DFT results

BaAg2InSn(100) surface [Imm2, #44], t_film = 9.4 Å; DFT-PBEsol; density of states within about 0.2 eV of the Fermi energy 0.374 states/eV per atom
NiAuSn2(100) surface [Pmmn, #59], t_film = 5.8 Å; DFT-HSE06 (remark: doubtful); density of states within about 0.2 eV of the Fermi energy 0.459 states/eV per atom
BaAu2InSn [P4/nmm]; r2SCAN+SOC; density of states within about 0.2 eV of the Fermi energy 0.497 states/eV per atom
NbSn2S4Se2 [C2/m, #12]; HISS; density of states within about 0.2 eV of the Fermi energy 0.154 states/eV per atom
SrZrPt2(110) surface [P4/mmm, #123], t_film = 12.0 Å; HISS; density of states within about 0.2 eV of the Fermi energy 0.491 states/eV per atom
TiRh2Al3, (110) surface slab, thickness: approx. 8 Å, indexing: ordered cell, substitution: Ru for outermost Al; DFT-r2SCAN; density of states within about 0.2 eV of the Fermi energy 0.723 states/eV per atom; spin polarisation in the vicinity of the Fermi level -24.11 %
VSiSb(100) surface [P4/nmm, #129], t_film = 5.3 Å; MVS (remark: doubtful); density of states within about 0.2 eV of the Fermi energy 0.399 states/eV per atom
Ba2Sr3Pd(100) surface [Immm, #71], t_film = 11.0 Å; rMS-RPBEl; density of states within about 0.2 eV of the Fermi energy 1.131 states/eV per atom
ScFeGe(100) surface [I4/mmm, #139], t_film = 7.8 Å; DFT-r2SCAN; density of states within about 0.2 eV of the Fermi energy 0.810 states/eV per atom; spin polarisation in the vicinity of the Fermi level -12.78 %; maximum site-projected spin moment 2.485 μB
YB2C2(101) surface [I4/mcm, #140], t_film = 8.5 Å; TASK; density of states within about 0.2 eV of the Fermi energy 0.150 states/eV per atom
Mg2TaPt3 [P4/mmm, #123]; DFT (LDA); density of states within about 0.2 eV of the Fermi energy 0.421 states/eV per atom
V6Mo(11-20) surface [R-3, #148], t_film = 16.7 Å; DFT-r2SCAN; density of states within about 0.2 eV of the Fermi energy 1.406 states/eV per atom